protonation of adsorbed acac by HCOOH* to form Hacac* and HCOO* on Ru(0001), Hacac: acetylacetone (enol), acac: acetylacetonate by r2SCAN+rVV10//rev-vdW-DF2 (remark: the same calculation in rev-vdW-DF2 missed its lab check; the top lies below the separated reactants or products) → ΔE‡ from the separately adsorbed reactants -0.15 eV
the reaction AlH3Cl* + WCl4* → WHCl4* + AlH2Cl* on W(110) by optB88-vdW//rev-vdW-DF2 (remark: the same calculation in rev-vdW-DF2 missed its lab check; only an estimate, as no saddle converged) → ΔE‡ from the separately adsorbed reactants 0.77 eV
CHCHC* + O* → CCHC* + OH* step on the (211) surface of Rh by r2SCAN+rVV10//rev-vdW-DF2 (remark: the same calculation in rev-vdW-DF2 missed its lab check; a much lower path may exist; the slab's lower magnetic state isn't used) → ΔE‡ from the separately adsorbed reactants 1.64 eV
the reaction H2* + F* → HF* + H* on N/Ti-terminated TiN(100) by r2SCAN+rVV10//rev-vdW-DF2 (remark: the same calculation in rev-vdW-DF2 missed its lab check; freeing the products takes more than this barrier; DFT didn't follow the whole path; a reactant or product has no intact minimum) → ΔE‡ from the separately adsorbed reactants 1.56 eV
reaction of adsorbed Mo(NH2)F3 with adsorbed H to produce adsorbed Mo(NH2)F2 and HF on the Mo/N-terminated (001) surface of β-Mo2N by optB88-vdW//rev-vdW-DF2 (remark: the same calculation in rev-vdW-DF2 missed its lab check) → ΔE‡ from the separately adsorbed reactants 1.99 eV
elementary step Al(CH3CH(CH2)CH3)3* + NiCl2* → Al(CH3CH(CH2)CH3)3Cl* + NiCl* on NiAl(110) with mixed Al/Ni termination by r2SCAN+rVV10//rev-vdW-DF2 (remark: the same calculation in rev-vdW-DF2 missed its lab check; DFT didn't follow the whole path) → ΔE‡ from the separately adsorbed reactants 0.75 eV
CCHCHCHCCC* + O* → CCCHCHCCC* + OH* step on the (110) surface of Mo by RPBE//rev-vdW-DF2 (remark: the barrier may be far too high, as the path may not begin at the reactant's lowest pose) → ΔE‡ from the separately adsorbed reactants 1.97 eV
reaction Ni(tmeda)Cl2* + SiI3* → Ni(tmeda)Cl* + SiClI3* on Ni-terminated δ-Ni2Si(100) (axes b < a < c), tmeda: tetramethylethylenediamine by RPBE//rev-vdW-DF2 (remark: close to its periodic image, so may depend on the cell's size; only an estimate, as no saddle converged; further bonds break past the saddle) → ΔE‡ from the separately adsorbed reactants 1.55 eV
reaction H2* + I* → HI* + H* on Si-terminated hexagonal MoSi2(10-11) by optB88-vdW//rev-vdW-DF2 (remark: the same calculation in rev-vdW-DF2 missed its lab check; the surface itself rearranges; DFT didn't follow the whole path) → ΔE‡ from the separately adsorbed reactants 1.28 eV
surface reaction TiBr4* + AlCl3* → AlBrCl3* + TiBr3* on the Al-terminated γ-TiAl(110) surface by r2SCAN+rVV10//rev-vdW-DF2 (remark: the same calculation in rev-vdW-DF2 missed its lab check; close to its periodic image, so may depend on the cell's size; the slab's lower magnetic state isn't used; further bonds break past the saddle) → ΔE‡ from the separately adsorbed reactants 0.93 eV
adsorbed WCl6 + adsorbed Si → adsorbed WCl5 + adsorbed SiCl on Si-terminated tetragonal WSi2(112) by r2SCAN+rVV10//rev-vdW-DF2 (remark: the same calculation in rev-vdW-DF2 missed its lab check) → ΔE‡ from the separately adsorbed reactants 0.78 eV
CH2CHC* + O* → CH2CC* + OH* step on the (211) surface of Ir by r2SCAN+rVV10//rev-vdW-DF2 (remark: the same calculation in rev-vdW-DF2 missed its lab check) → ΔE‡ from the separately adsorbed reactants 1.83 eV
reaction TiI4* + SiCl3* → TiI3* + SiCl3I* on Si-terminated C49-TiSi2(021) (axes a < c < b) by RPBE//rev-vdW-DF2 (remark: the surface itself rearranges; close to its periodic image, so may depend on the cell's size; further bonds break past the saddle) → ΔE‡ from the separately adsorbed reactants 1.02 eV
IrCl(CO)3* + SiCl3* → Ir(CO)3* + SiCl4* on the Si-terminated IrSi(011) surface (b < a < c) by rev-vdW-DF2 (remark: this method missed its lab check; the surface itself rearranges; only an estimate, as no saddle converged) → ΔE‡ from the separately adsorbed reactants 1.76 eV
elementary step Al(C2H5)3* + ScI3* → Al(C2H5)3I* + ScI2* on Al/Sc-terminated Al3Sc(111) by optB88-vdW//rev-vdW-DF2 (remark: the same calculation in rev-vdW-DF2 missed its lab check) → ΔE‡ from the separately adsorbed reactants 1.29 eV
formation of Ta(CH3)NCl2* and CH4* from Ta(CH3)2NCl2* and H* on the nitrogen-terminated (10-11) facet of ε-TaN by r2SCAN+rVV10//rev-vdW-DF2 (remark: the same calculation in rev-vdW-DF2 missed its lab check; a lower path, on which other bonds change too, may exist; a much lower path may exist) → ΔE‡ from the separately adsorbed reactants 1.89 eV
reaction MoH2Cp2* + H* → MoHCp2* + H2* on Si-terminated Mo3Si(110) by rev-vdW-DF2 (remark: this method missed its lab check) → ΔE‡ from the separately adsorbed reactants 0.24 eV
the reaction NH3* + O* → NH2* + OH* on Al-terminated θ-CuAl2(001) by RPBE//rev-vdW-DF2 → ΔE‡ from the separately adsorbed reactants 1.01 eV
protonation of adsorbed acac by CH3OH* to form Hacac* and CH3O* on Ni(111), Hacac: acetylacetone (enol), acac: acetylacetonate by r2SCAN+rVV10//rev-vdW-DF2 (remark: the same calculation in rev-vdW-DF2 missed its lab check) → ΔE‡ from the separately adsorbed reactants 0.15 eV
the reaction NH* + O* → OH* + N* on Si-terminated CoSi2(111) precovered with 16.1 Si per nm², 1.12 nm² cell by rev-vdW-DF2 (remark: this method missed its lab check on clean surfaces' barriers) → ΔE‡ from the separately adsorbed reactants 0.49 eV, change in transition-state energy from the clean surface, with both energies relative to the gas 0.00 eV
reaction Ni(acac)* + H* → Ni* + Hacac* on Ni/Si-terminated NiSi(111), Hacac: acetylacetone (enol), acac: acetylacetonate by RPBE//rev-vdW-DF2 (remark: the barrier may be far too high, as the path may not begin at the reactant's lowest pose) → ΔE‡ from the separately adsorbed reactants 1.37 eV
reaction Ti(N(CH3)2)* + H* → Ti* + HN(CH3)2* on Al-terminated Al3Ti(110) by rev-vdW-DF2 (remark: this method missed its lab check; the program warned about an electronic state; a lower minimum lies just before the saddle) → ΔE‡ from the separately adsorbed reactants 1.44 eV
CH3C(CH3)N* + O* → CH3C(CH2)N* + OH* step on the (0001) surface of Co by optB88-vdW//rev-vdW-DF2 (remark: the same calculation in rev-vdW-DF2 missed its lab check) → ΔE‡ from the separately adsorbed reactants 1.03 eV
AlH(CH3)2Cl* + RuCl3* → Al(CH3)2Cl* + RuHCl3* step on the (100) surface of RuAl with Al termination by rev-vdW-DF2 (remark: this method missed its lab check; a bond is so stretched that an adsorbate may be little more than its pieces; the barrier may be far too high, as the path may not begin at the reactant's lowest pose) → ΔE‡ from the separately adsorbed reactants 0.81 eV